transition-state theory on RPBE//r²SCAN+rVV10 predicts that the etch step (*O)2Si(OH)2 + HF(g) → (*O)SiF(OH)2 + *OH (HF breaking the Si-O back bond) on hydroxylated α-quartz SiO2(0001) with 9.7 geminal silanols per nm² (surface area of 1.44 nm² per cell) (remark: r2SCAN+rVV10 missed its lab check on barriers) has a log10 of the rate of crossing the barrier in s⁻¹ (from the gas at 1 Torr, per free site, 25 °C) of -22.4, a log10 of the rate of crossing the barrier in s⁻¹ (from the gas at 1 Torr, per free site, 250 °C) of -11.8, a log10 of the rate of crossing the barrier in s⁻¹ (from the gas at 1 Torr, per free site, 600 °C) of -6.1, a log10 of the rate constant of crossing the barrier in s⁻¹ (from the adsorbed state, 25 °C) of -16.3 and a log10 of the rate constant of crossing the barrier in s⁻¹ (from the adsorbed state, 250 °C) of -3.9.
GGA-PBEsol gives Pt2Si (I4/mmm) (remark: not checked against measurements) a product ρλ of resistivity and mean free path (constant mean free path, along a) of 17.2 ×10⁻¹⁶ Ω m², a product ρλ of resistivity and mean free path (constant mean free path, along c) of 6.16 ×10⁻¹⁶ Ω m² and a product ρλ of resistivity and mean free path (constant mean free path, averaged over directions) of 10.8 ×10⁻¹⁶ Ω m².
B2GP-PLYP-D3(BJ)//ωB97X-D3(BJ) gives gaseous ZrCl3(Me-amd) (name: trichloro(N,N'-dimethylacetamidinato)zirconium) (remark: not checked against measurements) a vertical ionization energy of 8.73 eV, an adiabatic ionization energy of 8.30 eV, a vertical electron affinity of 0.32 eV, an adiabatic electron affinity of 0.70 eV and an anion vertical detachment energy of 1.00 eV.
RPBE//rev-vdW-DF2 predicts that the surface reaction CH2NCC_ads → CH2_ads + CCN_ads at the Ni/Si-terminated (111) surface of NiSi (remark: not checked against measurements) has a reaction energy (each species adsorbed separately) of -0.81 eV.
HSE06 on r²SCAN geometries gives a Ga atom (bonded to 4 O; 2.37 Å from the defect) at interstitial H (charge -1; as a hydroxyl; nearest metals Ga at 2.4 Å, Ga at 2.5 Å, Ga at 2.7 Å, In at 2.8 Å and Ga at 2.9 Å) in InGaZnO4 (amorphous) (remark: such values missed their lab check; a learned potential made the glass; it may ionize in a larger cell; metals trap two of the electrons, and in HSE06 such forms are almost never as stable as charge +1) a quadrupole coupling C_Q of ⁷¹Ga of 16.9 MHz.
GGA-PBEsol gives CaGa2Al2 (I4/mmm) (cell and coordinates from the r²SCAN meta-GGA) a ballistic conductance per area (across the (001) plane) of 0.297 ×10¹⁵ S/m², a ballistic conductance per area (across the (100) plane) of 0.500 ×10¹⁵ S/m², a ballistic conductance per area (across the (110) plane) of 0.506 ×10¹⁵ S/m², a ballistic conductance per area (across the (101) plane) of 0.473 ×10¹⁵ S/m² and a ballistic conductance per area (across the (111) plane) of 0.494 ×10¹⁵ S/m².
r²SCAN+rVV10//rev-vdW-DF2 gives Mo(NH2)I* → Mo(NH)I* + H* on the Mo/N-terminated β-Mo2N(001) surface (remark: the same calculation in rev-vdW-DF2 missed its lab check; the program warned about an electronic state) an activation barrier from the adsorbed reactant of 1.29 eV.
r²SCAN+rVV10 gives the reaction O-H* + GeH4 → O-GeH3* + H2 on amorphous HfO2 with 6.7 OH/nm² (A = 1.19 nm² per cell) (remark: one patch of a glass that a learned potential made) a length of the new Ge-O bond in the product of 1.82 Å.
r²SCAN+rVV10 predicts that a reconstruction of the clean β-phase Si3N4 (0001) face, with 1.3 N removed per nm² and 3 F put in place of each (surface area of 1.50 nm² per cell) (remark: a rebuilt layer, which a real surface needn't reach) has a number of broken back bonds in the cell of 3.
ωB97M-V//r²SCAN+rVV10 gives the reaction Zn* + 2 F* + 2 SiH4(g) → Zn vacancy + ZnH2(g) + 2 SiH3F(g) at a top Zn atom (originally bonded to 4 F and 1 O) on fluorinated (10-10)-oriented wurtzite ZnO, fluorine areal density 11.9×10¹⁴ cm⁻² (surface area of 1.34 nm² per cell) (remark: r2SCAN+rVV10 missed its lab check on which materials etch; the surface is metastable, as it has a lower form) an overall reaction energy per atom removed of 1.33 eV.
r²SCAN+rVV10 gives a parallel bilayer of WSe2 sliding from AbA BcB to AbA CaC stacking (sites lettered from the bottom, anions in capitals) a lattice constant (fixed at the lone layer's) of 3.303 Å, a change in the electrostatic potential step (vacuum above minus below) of 95.4 mV and a switchable 2D polarization (half the magnitude of the change in the vertical dipole per area) of 0.422 pC/m.
r²SCAN gives an O atom (bonded to 3 In and 1 Zn; 2.91 Å from the defect) at an O vacancy (charge 0; the missing O was bonded to 2 In and 2 Zn; nearest metals Zn at 2.1 Å, In at 2.3 Å, Zn at 2.3 Å, In at 2.5 Å and Zn at 2.9 Å) in amorphous mixed oxide of indium, gallium and zinc in the atomic proportions 5:1:6 (remark: not checked against measurements; a learned potential made the glass; it may ionize in a larger cell; with the core hole its sign may differ) an initial-state O 1s binding-energy shift (relative to its element's mean in the defect-free film) of 0.58 eV and an initial-state O 1s binding-energy shift (relative to the same atom without the defect) of 0.57 eV.